compound  system  method  result
NiCl2(10-14) surface with one added formula unit of NiCl2  added Ni atom (originally bonded to 4 Cl) carrying 2 NMe2 (the surface has 2 Cl fewer), 1.44 nm² cell  r2SCAN+rVV10  Bader charge q of the nickel atom 1.06 e; total net charge on the ligands (Bader) -0.84 e; outward displacement Δz of the nickel atom 0.34 Å; shortest bond length between the Ni atom and the surface 2.35 Å; remaining surface coordination of the Ni atom, ligands excluded 2
Ni(111) with an adatom  added Ni atom (originally bonded to 3 Ni) carrying 1 CH3COO, 1.30 nm² cell  r2SCAN+rVV10  Bader charge q of the nickel atom 0.41 e; total net charge on the ligands (Bader) -0.65 e; outward displacement Δz of the nickel atom 0.01 Å; shortest bond length between the Ni atom and the surface 2.27 Å; remaining surface coordination of the Ni atom, ligands excluded 3
hexagonal GeO2  Ni interstitial  r²SCAN  Bader charge on Ni for defect charge state q = +3 1.48 e; Bader charge on Ni for defect charge state q = +2 1.32 e; Bader charge on Ni for defect charge state q = +1 0.80 e; Bader charge on Ni for defect charge state q = 0 0.42 e; Bader charge on Ni for defect charge state q = -1 0.51 e